First-principles data

Crystal; Space group; System; Functional; Remark; E_surf [J/m^2]
TiPtCuAl (1 1 0); F-43m; 4.3 Å thick layer; optB88-vdW; doubtful: it includes the strain energy of another functional's geometry; 1.77
Sc3Ir2Co (0 1 0); Cmmm; 13.4 Å thick layer; PBEsol; -; 2.04
Fe5Rh (1 0 0); C2/m; 17.2 Å thick layer; HSE06; doubtful: it includes the strain energy of another functional's geometry; 2.01
Ca2CuFeO3Se (1 0 0); P4/nmm; 3.8 Å thick layer; MACE-MPA-0 (machine-learned potential); -; 0.58
BaCa2Br6; P-31m; (11-20) surface, 3.7 Å film; PBEsol; -; 0.23
CsCl-type LuCd (1 1 0); Pm-3m; 15.3 Å thick layer; rMS-RPBEl; doubtful: it includes the strain energy of another functional's geometry; 1.08
C54 TiSi2; Fddd; (110) surface, 8.2 Å film; optB88-vdW; doubtful: it includes the strain energy of another functional's geometry; 2.26
MgAg2SiTe4 (1 0 0); I-42m; 9.4 Å thick layer; HSE06; doubtful: the cells may differ in a second way, such as a distortion that only some of them made, so their differences needn't come from the stated change; 0.55
MnFeSi (10-10); P-62m; 5.5 Å thick layer; HSEsol; doubtful: it includes the strain energy of another functional's geometry; 2.17
Sc4RhInGa2 (10-10); R-3m; 4.1 Å thick layer; PET-OMat-S (machine-learned potential); -; 1.20
MgMnGe (1 0 0); P4/nmm; 9.6 Å thick layer; r2SCAN+rVV10; doubtful: it includes the strain energy of another functional's geometry; 1.42
La2Pd6B (0001); R-3m; 5.1 Å thick layer; r2SCAN; -; 0.94
K2HOBr (1 0 0); P21/m; 12.6 Å thick layer; SG4; -; 0.16
KBaSb (11-20); P63/mmc; 8.9 Å thick layer; HSE06; doubtful: it includes the strain energy of another functional's geometry; 0.43
CdHg4SSe4 (0 1 0); Imm2; 8.6 Å thick layer; optB88-vdW; doubtful: it includes the strain energy of another functional's geometry; 0.36
BeZnTe2; I-42d; (110) surface, 10.3 Å film; PET-OMAD-S+D3(BJ) (machine-learned potential); -; 0.70
V2Pd3 (0 0 1); Cmcm; 8.7 Å thick layer; PBEsol; -; 1.97
HgTl4S2 (1 0 0); P-1; 3.9 Å thick layer; HSE06; -; 0.14
LaCrAs2 (11-20); R-3m; 4.0 Å thick layer; MACE-MPA-0 (machine-learned potential); -; 0.84
WCo3Al2 (1 1 0); P4/mmm; 3.9 Å thick layer; PBEsol+SOC; doubtful: it includes the strain energy of another functional's geometry; 2.74
AgCu4; C2/m; (001) surface, 8.2 Å film; EAM (force field); -; 1.54
MgCdTe2 (11-20); R3m; 11.4 Å thick layer; PBEsol; -; 0.32
TiCoSn; P63/mmc; (10-10) surface, 11.4 Å film; LDA; doubtful: it includes the strain energy of another functional's geometry; 2.22
Pd4Ni2Ge2Si; Amm2; (010) surface, 5.4 Å film; HISS; doubtful: it includes the strain energy of another functional's geometry; 1.74
CoCuInBi; Pmc21; (110) surface, 6.4 Å film; MACE-MPA-0 (machine-learned potential); -; 0.37
YZr4N4; I4/m; (001) surface, 9.1 Å film; HISS; doubtful: it includes the strain energy of another functional's geometry; 1.63
Cd4ZnS4Te (1 0 0); I-4m2; 8.3 Å thick layer; HSE06; -; 0.32
YAgOSe (11-20); R-3m; 7.9 Å thick layer; SevenNet-l3i5 (machine-learned potential); -; 0.44
NaMn3O6; C2/m; (010) surface, 8.4 Å film; PBEsol; -; 1.25
ScNiAlN (1 0 0); P4/nmm; 9.9 Å thick layer; LDA; doubtful: it includes the strain energy of another functional's geometry; 1.96
LaHfAs2 (11-20); R-3m; 10.0 Å thick layer; optB86b-vdW; doubtful: it includes the strain energy of another functional's geometry; 1.41
Al4PAs3 (11-20); P3m1; 9.9 Å thick layer; SCAN+rVV10; doubtful: it includes the strain energy of another functional's geometry; 0.92